Relaxed structures from a DFT study of an O vacancy near the interface of SiO2 on Si(001)

They can include metastable forms and reference structures, such as a clean host or a free molecule. Learned potentials proposed many of the starting structures, and made any amorphous part.

A reaction's end (H6O85Si166), relaxed in HSE06:
257
Lattice="12.1738 0 0 0 12.1738 0 -0.3008 0.1299 29.8115" pbc="T T T"
O 0.976 8.332 0.031
O 5.984 6.082 0.133
Si 9.369 11.269 0.123
O 3.825 1.376 0.253
Si 2.47 8.961 0.411
O 10.43 10.121 0.511
Si 2.27 0.929 0.563
Si 4.492 5.565 0.647
Si 5.304 1.915 0.722
Si 7.47 6.626 0.697
Si 11.733 7.691 0.655
Si 7.129 10.571 0.652
Si 11.91 3.915 0.771
Si 9.564 3.298 0.929
O 9.862 0.334 1.018
Si 2.328 10.985 1.701
Si 3.524 7.348 1.835
Si 10.914 9.443 1.943
Si 6.12 0.075 1.952
Si 1.119 2.435 1.974
Si 12.103 5.88 2.008
Si 7.21 8.595 1.956
Si 4.824 3.741 2.075
Si 8.417 4.977 2.065
Si 9.659 1.402 2.241
Si 0.522 10.416 3.185
Si 4.177 11.556 3.165
Si 2.926 3.142 3.329
Si 1.772 6.644 3.274
Si 5.328 8.009 3.257
Si 6.641 4.284 3.426
Si 10.252 5.559 3.412
Si 9.046 9.092 3.352
Si 7.807 0.685 3.459
Si 11.584 1.778 3.466
Si 3.546 1.218 4.574
Si 1.126 8.547 4.56
Si 4.749 9.799 4.646
Si 10.877 3.675 4.708
Si 2.366 4.917 4.735
Si 5.988 6.176 4.657
Si 8.442 10.956 4.69
Si 12.123 12.106 4.741
Si 7.201 2.481 4.804
Si 9.651 7.343 4.784
Si 1.78 0.607 6.028
Si 5.328 1.828 6.034
Si 11.523 7.967 6.037
Si 2.927 9.15 5.989
Si 6.591 10.36 6.026
Si 9.062 3.069 6.091
Si 0.522 4.301 6.058
Si 4.199 5.523 6.056
Si 7.795 6.729 6.074
Si 10.259 11.551 6.064
Si 9.662 1.223 7.409
Si 1.141 2.449 7.378
Si 4.768 3.665 7.395
Si 8.421 4.895 7.425
Si 12.097 6.127 7.403
Si 3.559 7.346 7.394
Si 7.193 8.55 7.422
Si 10.874 9.749 7.433
Si 2.351 10.961 7.39
Si 5.978 12.186 7.389
Si 7.812 0.627 8.741
Si 11.49 1.85 8.748
Si 2.952 3.061 8.757
Si 6.59 4.26 8.767
Si 10.264 5.511 8.756
Si 1.747 6.711 8.762
Si 5.376 7.931 8.783
Si 9.032 9.132 8.777
Si 0.526 10.387 8.767
Si 4.163 11.565 8.757
Si -0.082 0.047 10.121
Si 3.551 1.225 10.113
Si 7.214 2.443 10.121
Si 10.887 3.679 10.111
Si 2.363 4.88 10.126
Si 5.968 6.079 10.14
Si 9.626 7.293 10.138
Si 1.116 8.538 10.098
Si 4.766 9.761 10.128
Si 8.421 10.981 10.102
Si 10.249 11.608 11.445
Si 1.733 0.632 11.501
Si 5.38 1.832 11.468
Si 9.048 3.079 11.461
Si 0.556 4.25 11.48
Si 4.156 5.479 11.538
Si 7.799 6.664 11.502
Si 11.469 7.914 11.454
Si 2.933 9.124 11.457
Si 6.592 10.396 11.466
Si 9.658 1.266 12.81
Si -0.042 6.087 12.798
Si 7.16 8.537 12.77
Si 10.829 9.758 12.76
Si 2.303 10.928 12.8
Si 1.171 2.454 12.906
Si 4.785 3.621 12.874
Si 8.424 4.841 12.9
Si 3.513 7.333 12.867
Si 5.992 12.216 12.856
Si 10.338 5.48 14.143
Si 8.964 9.208 14.072
Si 0.473 10.269 14.137
Si 4.123 11.539 14.138
Si 7.834 0.743 14.194
Si 11.473 1.83 14.198
Si 5.363 7.962 14.167
Si 3.021 3.003 14.314
Si 6.574 4.205 14.288
Si 1.71 6.684 14.26
Si 9.674 7.391 15.336
Si 8.367 11.039 15.447
Si 5.959 6.139 15.491
Si 4.751 9.764 15.546
Si -0.128 12.1 15.458
Si 3.573 1.083 15.637
Si 10.908 3.662 15.566
Si 2.464 4.896 15.625
Si 0.991 8.476 15.629
Si 7.164 2.402 15.789
Si 7.931 6.622 16.611
Si 2.811 9.313 16.82
Si 6.42 10.923 16.765
Si 10.273 11.333 16.773
Si 1.766 12.241 16.826
Si 8.931 3.603 16.896
Si 0.622 4.259 16.897
Si 11.129 8.319 16.916
Si 5.53 1.039 16.994
Si 4.29 5.558 17.017
O 8.399 5.142 17.14
O 10.713 9.845 17.303
O 2.318 10.784 17.314
O 0.127 5.619 17.627
H 4.771 4.329 17.714
O 7.848 7.684 17.846
H 10.024 12.205 17.95
O 1.054 3.267 18.114
O 1.28 0.702 18.243
O 3.087 8.399 18.163
O 6.864 10.187 18.176
O 9.378 3.252 18.43
O 10.942 7.566 18.361
Si 4.174 7.292 18.647
Si 7.041 8.702 18.796
Si 11.385 6.094 18.884
O 5.563 8.071 18.945
Si 1.596 2.062 19.035
Si 4.613 1.332 19.204
O 3.204 2.175 19.222
Si 9.862 4.368 19.54
O 4.334 12.016 19.817
O 3.768 6.711 20.132
O 5.625 2.136 20.181
O 0.183 6.255 20.159
O 7.86 8.842 20.179
O 0.803 2.016 20.442
O 8.583 4.923 20.365
O 10.823 3.519 20.51
H 2.127 11.062 20.646
O 6.158 5.781 20.76
H 2.381 7.799 20.939
O 7.99 1.38 21.014
O 10.601 0.942 21.092
Si 3.475 11.415 21.082
Si 11.554 2.259 21.169
O 8.836 11.119 21.157
Si 7.4 5.011 21.449
Si 4.786 6.378 21.373
Si 6.601 2.052 21.464
O 1.648 8.024 21.519
Si 8.144 9.707 21.52
Si 9.153 0.449 21.63
Si 0.46 6.943 21.587
O 4.194 10.113 21.714
O 6.914 3.555 21.956
O 11.303 7.704 22.064
O 3.416 0.393 22.218
O 5.113 7.727 22.186
O 4.106 5.249 22.294
O 6.722 9.889 22.255
O 0.779 5.727 22.607
O 9.134 8.985 22.55
Si 5.262 9.286 22.581
O 5.908 1.195 22.663
O 11.788 2.664 22.717
O 7.823 5.862 22.763
O 9.076 0.602 23.243
Si 4.38 1.195 23.225
O 3.9 2.728 23.191
O 9.985 4.575 23.229
Si 10.373 8.248 23.245
Si 3.914 4.28 23.571
Si 11.036 3.526 23.858
Si 8.974 5.656 23.88
Si 1.094 5.364 24.137
O 9.771 7.032 24.137
O 2.495 4.603 24.244
O 11.252 9.185 24.235
O 5.041 9.438 24.185
O 11.322 0.251 24.471
Si 9.879 0.959 24.59
O 4.274 0.5 24.694
O -0.04 4.351 24.708
O 5.073 4.544 24.675
O 10.154 2.538 24.78
O 1.143 6.716 25.002
O 1.723 12.023 24.968
O 4.818 7.076 25.154
O 8.388 5.12 25.277
Si 5.457 8.527 25.462
O 7.078 8.513 25.637
Si 0.247 12.173 25.613
Si 3.112 0.134 25.764
Si 11.186 9.399 25.846
O 9.076 0.452 25.878
Si 4.961 5.636 25.864
O 9.603 9.441 26.145
O -0.221 10.765 26.299
Si 1.136 7.398 26.461
O 2.276 8.544 26.5
O 0.339 1.322 26.583
O 11.885 8.157 26.632
O 2.929 1.414 26.747
Si 8.085 9.284 26.652
O 3.324 11.03 26.727
Si 7.757 5.093 26.756
O 3.696 5.24 26.764
O 6.29 5.761 26.758
O 7.475 10.774 26.832
O 4.825 9.007 26.877
O 7.462 3.58 27.217
Si 8.304 12.117 27.182
Si 3.33 9.505 27.256
Si 1.576 1.941 27.473
O 1.762 3.562 27.629
O 1.407 6.218 27.557
O 7.306 1.064 27.753
Si 2.493 5.019 27.805
O 8.736 5.903 27.765
O 8.17 8.492 28.056
Si 7.298 2.531 28.423
O 9.336 11.747 28.371
Si 8.742 7.167 28.809
O 3.013 9.405 28.844
O 1.292 1.231 28.902
H -0.166 4.275 29.172
H 6.033 10.484 29.228
O 5.907 2.589 29.264
O 3.17 5.189 29.269
O 10.268 7.434 29.348
O 8.563 2.826 29.376
